monoclinic Hf₆CN₅ (C2/m, monoclinic) by r2SCAN → bulk modulus 273 GPa
trigonal Na₇CN₂ (P3̄m1, trigonal) by r2SCAN → volume 27.8 Å³ per atom
hexagonal Cs₂W₃Mo₃Se₃S₃ (P6̄, hexagonal) by r2SCAN+rVV10 → net moment 0.00 μB per atom
tetragonal Ca₂Tm₅S₈(0 0 1) slab (I4/mmm, tetragonal) by r2SCAN → surface energy 0.64 J/m²
hexagonal Ba₃MgTe₂S₃ (P6₃/mcm, hexagonal) by r2SCAN+rVV10 → shear modulus 17 GPa, Young's modulus 44 GPa
cubic thallium monotelluride (TlTe) (Fm3̄m, cubic), (1 0 0) face by r2SCAN → surface energy 0.18 J/m²
hexagonal Au₂GaSb (P6̄m2, hexagonal) by r2SCAN → shear modulus 11 GPa, Young's modulus 32 GPa
trigonal Sn₄SbTe₇ (P3̄m1, trigonal) by r2SCAN+rVV10 → shear modulus 9 GPa, Young's modulus 25 GPa
tetragonal V₇Fe₁₇Ga₄Al₄ (I4/mmm, tetragonal) by r2SCAN → shear modulus 98 GPa, Young's modulus 242 GPa
Nb5P3 (I4/mcm), spin-orbit: if heavy by linear response in r2SCAN → electron-phonon coupling λ in r2SCAN, with any correction for spin-orbit coupling 1.20
monoclinic Sb₂O₂ClF(0 1 0) slab (Pc, monoclinic) by r2SCAN+rVV10 → surface energy 0.34 J/m²
cubic NaBi₂Sb₃O₁₁ (Pn3̄, cubic) by r2SCAN → energy of formation -1.60 eV per atom